Compound  Symmetry  Case  Theory  Isotropic ¹⁷O hyperfine coupling a [MHz]  Axial ¹⁷O hyperfine coupling b (A∥ = a + 2b) [MHz]  Quadrupole coupling eQVzz/h of ¹⁷O [MHz]  Field-gradient asymmetry η  Net spin on the atom (in its Voronoi cell) [electrons]  Net s spin on the atom (in its PAW sphere) [electrons]
alpha-quartz SiO₂  No. 154  Mg_Si–B_Si center, charge 0, spin 1/2, about C1 symmetry, nucleus: O with 1 O at 1.33 Å and 1 Si at 1.72 Å, 1.33 Å from the atom with the most spin  HSE06 hybrid DFT  -31.7  -61.2  -13.7  0.35  0.328  0.006